Calculated properties

[harmonic transition-state theory on optB88-vdW//rev-vdW-DF2] WOF4* → WF4* + O* on the Si-terminated tetragonal WSi2(112) surface with 3.2 N(CH3)2/nm² preadsorbed, simulation cell of 1.24 nm² in the surface plane (remark: the same calculation in rev-vdW-DF2 missed its lab check on clean surfaces' barriers; the barrier may be too high, as the path starts above the reactants' lowest state; the surface itself rearranges; a lower path, on which other bonds change too, may exist; only an estimate, as no saddle converged; may be too fast, as any rise to the separated fragments isn't counted; further bonds break past the saddle): log10 of the forward rate constant in s⁻¹ at 200 °C = 1.8, log10 of the forward rate constant in s⁻¹ at 300 °C = 3.4, log10 of the forward rate constant in s⁻¹ at 400 °C = 4.5
[harmonic transition-state theory on r²SCAN+rVV10//rev-vdW-DF2] the reaction MoHCp(CO)3* → MoHCp(CO)2* + CO* on Mo(110) precovered with 9.1 CO per nm², 1.75 nm² cell (remark: the same calculation in rev-vdW-DF2 missed its lab check on clean surfaces' barriers; the saddle has no imaginary mode on a rigid slab; may be too fast, as any rise to the separated fragments isn't counted): log10 of the forward rate constant in s⁻¹ at 200 °C = 12.3, log10 of the forward rate constant in s⁻¹ at 300 °C = 12.4, log10 of the forward rate constant in s⁻¹ at 400 °C = 12.5
[harmonic transition-state theory on RPBE//rev-vdW-DF2] dissociation of SiOC(CH3)(CHC(CH3)(O))* into acac* and Si* on Ir(100), acac: acetylacetonate (remark: the barrier may be too low, as DFT didn't follow the whole path): log10 of the forward rate constant in s⁻¹ at 200 °C = 5.0, log10 of the forward rate constant in s⁻¹ at 300 °C = 6.4, log10 of the forward rate constant in s⁻¹ at 400 °C = 7.3, log10 k_b (s⁻¹ per site, unit coverages) at 300 °C = 6.3
[harmonic transition-state theory on rev-vdW-DF2] IrF6(ads) → IrF5(ads) + F(ads) on Si-terminated IrSi(011), axes b < a < c, at an Ir precoverage of 19.1 nm⁻², simulation cell of 1.57 nm² in the surface plane (remark: this method missed its lab check on clean surfaces' barriers; the surface itself rearranges; may be too fast, as any rise to the separated fragments isn't counted): log10 of the forward rate constant in s⁻¹ at 200 °C = 11.9, log10 of the forward rate constant in s⁻¹ at 300 °C = 12.1, log10 of the forward rate constant in s⁻¹ at 400 °C = 12.2, log₁₀ of the surface reaction probability per collision from the gas phase at 300 °C = 0.0
[harmonic transition-state theory on optB88-vdW//rev-vdW-DF2] breakdown of Hf(NH3)I2 already adsorbed on Hf/N-terminated HfN(100) into HfI2* and NH3* (remark: the same calculation in rev-vdW-DF2 missed its lab check on barriers): log10 of the forward rate constant in s⁻¹ at 200 °C = 6.5, log10 of the forward rate constant in s⁻¹ at 300 °C = 7.6, log10 of the forward rate constant in s⁻¹ at 400 °C = 8.4, log10 k_b (s⁻¹ per site, unit coverages) at 300 °C = 5.9
[harmonic transition-state theory on rev-vdW-DF2] reaction Al(EtCp)I2* → AlI2* + (EtCp)* on Al/Ir-terminated IrAl(110) (remark: this method missed its lab check on barriers; an adsorbate's ring lies on the surface, and has nearly left its metal; further bonds break past the saddle): log10 of the forward rate constant in s⁻¹ at 200 °C = 5.9, log10 of the forward rate constant in s⁻¹ at 300 °C = 7.2, log10 of the forward rate constant in s⁻¹ at 400 °C = 8.1
[harmonic transition-state theory on rev-vdW-DF2] the reaction Ru(Me-amd)2(CO)2* → Ru(Me-amd)(CO)2* + Me-amd* on Ru(0001) precovered with 5.0 CH3 per nm², 1.59 nm² cell, Me-amd: N,N'-dimethylacetamidinate (remark: this method missed its lab check on clean surfaces' barriers; DFT didn't follow the whole path; may be too fast, as any rise to the separated fragments isn't counted): log10 of the forward rate constant in s⁻¹ at 200 °C = 6.8, log10 of the forward rate constant in s⁻¹ at 300 °C = 7.9, log10 of the forward rate constant in s⁻¹ at 400 °C = 8.7
[harmonic transition-state theory on rev-vdW-DF2] dissociation of adsorbed CH3N(CH)CH2 into adsorbed CH3N(CH)CH and H on the Al/Ru-terminated RuAl(110) surface (remark: this method missed its lab check on barriers): log10 of the forward rate constant in s⁻¹ at 200 °C = 11.1, log10 of the forward rate constant in s⁻¹ at 300 °C = 11.4, log10 of the forward rate constant in s⁻¹ at 400 °C = 11.6, log10 k_b (s⁻¹ per site, unit coverages) at 300 °C = 7.0
[harmonic transition-state theory on optB88-vdW//rev-vdW-DF2] bond scission in Co(CO)3(NO)* to give Co(CO)2(NO)* and CO* on Si-terminated CoSi2(111) with a pre-existing Co adlayer of 5.4 atoms per nm², simulation cell of 1.12 nm² in the surface plane (remark: the same calculation in rev-vdW-DF2 missed its lab check on clean surfaces' barriers; an adsorbed state may be short-lived; it may split as it lands; no saddle was found on the path; may be too fast, as any rise to the separated fragments isn't counted): log10 of the forward rate constant in s⁻¹ at 200 °C = 12.8, log10 of the forward rate constant in s⁻¹ at 300 °C = 12.9, log10 of the forward rate constant in s⁻¹ at 400 °C = 13.0
[harmonic transition-state theory on optB88-vdW//rev-vdW-DF2] O transfer to the surface (MoO2Cl2* → MoOCl2* + O*) on the Si-terminated Mo3Si(110) slab with a preadsorbed Mo layer of 17.7 atoms nm⁻², simulation cell of 1.35 nm² in the surface plane (remark: the same calculation in rev-vdW-DF2 missed its lab check on clean surfaces' barriers; an adsorbed state may be short-lived; it may split as it lands; the barrier may be far too high, as the path may not begin at the reactant's lowest pose; may be too fast, as any rise to the separated fragments isn't counted): log10 of the forward rate constant in s⁻¹ at 200 °C = 7.3, log10 of the forward rate constant in s⁻¹ at 300 °C = 8.2, log10 of the forward rate constant in s⁻¹ at 400 °C = 8.8
[harmonic transition-state theory on optB88-vdW//rev-vdW-DF2] splitting of chemisorbed HCHO into adsorbed HCO and a hydrogen adatom on Si-terminated Mo5Si3(110) (remark: the same calculation in rev-vdW-DF2 missed its lab check on barriers): log10 of the forward rate constant in s⁻¹ at 200 °C = 4.3, log10 of the forward rate constant in s⁻¹ at 300 °C = 6.0, log10 of the forward rate constant in s⁻¹ at 400 °C = 7.1, log10 k_b (s⁻¹ per site, unit coverages) at 300 °C = 6.8, log₁₀ of the surface reaction probability per collision from the gas phase at 300 °C = 0.0
[harmonic transition-state theory on r²SCAN+rVV10//rev-vdW-DF2] Ta(CH3O)5* + H* → Ta(CH3O)4* + CH3OH* on the N-terminated ε-TaN(10-11) surface (remark: the same calculation in rev-vdW-DF2 missed its lab check on barriers; the saddle is only one stage's, and another may be higher; DFT didn't follow the whole path): log10 of the forward rate constant in s⁻¹ at 200 °C, per site at unit coverages = -11.2, log10 of the forward rate constant in s⁻¹ at 300 °C, per site at unit coverages = -6.8, log10 of the forward rate constant in s⁻¹ at 400 °C, per site at unit coverages = -3.7, log10 k_b (s⁻¹ per site, unit coverages) at 300 °C = -2.3